Calculated properties

Task: estimate the PBEsol result for Si: the Si(001) surface with 1 As, 1 Si and 2 H added, structure b66d82.
Answer: energy from the start -2.45 eV